Calculated properties

diamond cubic Si (space group Fd-3m), N on Si's site next to Pt on Si's site, charge 0, spin 1/2, about C1 symmetry, nucleus: Si with 4 Si at 2.35 to 2.38 Å, 3.81 Å from the atom with the most spin by HSE (remark: this charge is never the stable one; the isotropic part lacks core polarization) → isotropic ²⁹Si hyperfine coupling a -36.8 MHz, axial ²⁹Si hyperfine coupling b (A∥ = a + 2b) -4.17 MHz